Calculated properties

BaSi7P10 (space group P1) by DFT-HSE06 => calculated band gap E_g 1.38 eV
CaGeN2 (space group I-42d) by DFT-HSE06 => calculated band gap E_g 4.00 eV
BaBi6V4O20 (space group P-1), (-211) surface by DFT-r2SCAN (remark: may be polar) => surface formation energy 0.68 J m⁻²
orthorhombic CoZrSi (space group No. 62), (201) facet by DFT-r2SCAN => surface formation energy 2.21 J m⁻²
cubic Mn3GaN (manganese gallium nitride) (space group No. 221) by PBEsol+DMFT at 600 K with a fixed double counting => smaller of the magnetic-ion shares of the valence and conduction band edge states in DMFT, taken as 0 when no gap exists or a wide band sets it 0.00 %, DMFT average long-lived local moment per Mn atom 2.95 μ_B
orthorhombic Mg2TeO5 (space group No. 63) by DFT-r2SCAN => high-frequency dielectric constant ε_∞ (r2SCAN) 3.14
hexagonal MoTiN2 (space group No. 194) by DFT-r2SCAN => magnetic moment per atom 0.00 μB/atom
NiAs-type titanium monoantimonide by PBEsol+DMFT at 600 K with a fixed double counting, paramagnetic => E_g (DMFT, paramagnetic) 0.0 eV, effective mass enhancement from dynamical mean-field theory 1.30, DMFT electronic specific heat coefficient per formula unit 6.8 mJ/(mol K²), largest instantaneous local magnetic moment along one axis from DMFT 1.66 μ_B, largest dynamically screened local magnetic moment along a single axis in the paramagnetic phase (DMFT) 0.30 μ_B
hexagonal ZnCaGe (space group No. 187) by DFT-r2SCAN => calculated band gap E_g 0.00 eV
monoclinic CrBrCl2 (space group No. 12) by r2SCAN+rVV10 => bulk elastic modulus 24 GPa
monoclinic Rb2Ge2Se5 (space group No. 15) by G0W0 from HSE06 => lowest direct QP gap from one-shot GW starting from HSE06 3.47 eV, minimum direct gap minus fundamental gap (G0W0 on HSE06) 0.02 eV
cubic Li8NaNSe3 (space group No. 221) by DFT-r2SCAN => elastic shear modulus 35 GPa, Young's modulus E 82 GPa
orthorhombic VZr2C3 (space group No. 71) by DFT-r2SCAN => bulk elastic modulus 246 GPa
CaMg2Cu2 (space group C2/m) by DFT-r2SCAN => bulk elastic modulus 46 GPa
tetragonal Ni12Fe3Nb (space group No. 123) by DFT-r2SCAN => formation energy from the elements -0.14 eV per atom
hexagonal NbScN2 (space group No. 194) by r2SCAN+rVV10 => formation energy from the elements -1.96 eV per atom
hexagonal CoFe4Th (space group No. 187) by DFT-r2SCAN => elastic shear modulus 61 GPa, Young's modulus E 160 GPa
Fe6Zn (space group R-3m), (11-20) surface by DFT-r2SCAN => work function 4.72 eV
cubic NiV3 (space group No. 223) by r2SCAN+rVV10 => elastic shear modulus 107 GPa, Young's modulus E 275 GPa
Hf3GeO8 (space group I-42m) by DFT-HSE06 => calculated direct gap E_g^dir 6.57 eV, mass per unit volume 9.44 g cm⁻³, formation energy ΔE_cp relative to the most competing phases 16 meV atom⁻¹
orthorhombic Ga2NiCa (space group No. 63) by DFT-r2SCAN => formation energy from the elements -0.53 eV per atom
orthorhombic As2S5 (arsenic pentasulfide) (space group No. 43) by r2SCAN+rVV10 => magnetic moment per atom 0.00 μB/atom
monoclinic CuC3N4H5S (space group No. 14) by DFT-HSE06 => calculated band gap E_g 3.79 eV
orthorhombic TiHf3C4 (space group No. 65) by DFT-r2SCAN => elastic shear modulus 192 GPa, Young's modulus E 456 GPa
orthorhombic AgNa2P (space group No. 63) by DFT-r2SCAN => formation energy from the elements -0.43 eV per atom
triclinic Al3Ca3N5 (space group No. 2) by DFT-r2SCAN => magnetic moment per atom 0.00 μB/atom
cubic SnCa6O8 (space group No. 225), spin-paired calculation by r2SCAN+rVV10 => mass per unit volume 3.78 g cm⁻³, cohesive energy (E_coh) 5.67 eV per atom
orthorhombic Ni2FeB (space group No. 62) by DFT-r2SCAN => cell volume per atom 9.5 Å3/atom
trigonal Zn2BaF6 (space group No. 162) by DFT-r2SCAN => cell volume per atom 15.4 Å3/atom
orthorhombic TiZrSi2 (space group No. 31) by DFT-r2SCAN => magnetic moment per atom 0.00 μB/atom
tetragonal AlInSb2 (space group No. 115) by HSE06 with spin-orbit coupling => linear spin-splitting coefficient at the conduction band minimum (HSE06) 0.04 eV Å, Rashba-like share of the spin pattern at the bottom of the conduction band (HSE06 hybrid functional) 0.00 %, valley splitting at the valence band maximum (HSE06) 0.000 meV, offset of the smallest direct gap above the band gap from the HSE06 hybrid functional with spin-orbit interaction 0.00 eV
cubic Fe16Hf6Si7 (space group No. 225) by DFT-r2SCAN => maximum local magnetic moment 2.41 μ_B, saturation magnetisation μ_0M_s 0.00 T, magnitude of the spin polarization at the Fermi level 0.00 %, energy by which FM order is favored over the best competing order -18 meV per magnetic atom